First-principles data

Crystal  Symmetry  Method  Result  measured
monoclinic PaCaTl<sub>2</sub>S<sub>4</sub>  P2/m  HSE06  size of the largest magnetic moment inside any protactinium atomic sphere 0.84 μ_B  -
monoclinic ZrCuLa<sub>2</sub>O<sub>6</sub>  P2<sub>1</sub>/m  HSE06  size of the largest magnetic moment inside any copper atomic sphere 0.70 μ_B  -
Cl$_4$Cs$_2$I$_2$Ta  I4/mmm  HSE06  size of the largest magnetic moment inside any tantalum atomic sphere 0.55 μ_B  -
monoclinic CuCaO<sub>2</sub>  C2/m  HSE06  size of the largest magnetic moment inside any copper atomic sphere 0.71 μ_B; size of the largest magnetic moment inside any oxygen atomic sphere 0.14 μ_B  CuCaO2 (P4/mmm): ordered moment 0.51 μB (for Cu)
Cu2NiTaO6  P1  HSE06  size of the largest magnetic moment inside any nickel atomic sphere 1.71 μ_B; size of the largest magnetic moment inside any copper atomic sphere 1.00 μ_B; size of the largest magnetic moment inside any oxygen atomic sphere 0.24 μ_B  -
AgMn2SnCl8  P2/m  HSE06  size of the largest magnetic moment inside any manganese atomic sphere 4.46 μ_B; size of the largest magnetic moment inside any tin atomic sphere 0.23 μ_B  -
triclinic (NH<sub>4</sub>)<sub>2</sub>Mn(H<sub>2</sub>P<sub>2</sub>O<sub>7</sub>)<sub>2</sub>·2H<sub>2</sub>O  P-1  HSE06  size of the largest magnetic moment inside any manganese atomic sphere 4.28 μ_B  -
tetragonal CuSr<sub>2</sub>PoO<sub>6</sub>  I4/m  HSE06  size of the largest magnetic moment inside any copper atomic sphere 0.76 μ_B  -
tetragonal CrCoMg<sub>30</sub>O<sub>32</sub>  P4/mmm  HSE06  size of the largest magnetic moment inside any chromium atomic sphere 2.46 μ_B; size of the largest magnetic moment inside any cobalt atomic sphere 1.86 μ_B  -
triclinic VNaBr<sub>4</sub>  P-1  HSE06  size of the largest magnetic moment inside any vanadium atomic sphere 1.86 μ_B  -
quadruple perovskite Mn<sub>4</sub>Cu<sub>3</sub>BiO<sub>12</sub>  -  HSE06  size of the largest magnetic moment inside any manganese atomic sphere 2.92 μ_B; size of the largest magnetic moment inside any copper atomic sphere 0.73 μ_B  -
Fe3(BO3)F3  P63/m  HSE06  size of the largest magnetic moment inside any iron atomic sphere 3.42 μ_B  -
monoclinic LaBa<sub>2</sub>TeO<sub>6</sub>  C2/m  HSE06  size of the largest magnetic moment inside any tellurium atomic sphere 0.14 μ_B; size of the largest magnetic moment inside any oxygen atomic sphere 0.12 μ_B  -
trigonal UGaLiCl<sub>6</sub>  P-31c  HSE06  size of the largest magnetic moment inside any uranium atomic sphere 1.88 μ_B  -
TlFeF3  Cmmm  HSE06  size of the largest magnetic moment inside any iron atomic sphere 3.50 μ_B  -
triclinic CrPb<sub>2</sub>CsBr<sub>8</sub>  P-1  HSE06  size of the largest magnetic moment inside any chromium atomic sphere 2.92 μ_B  -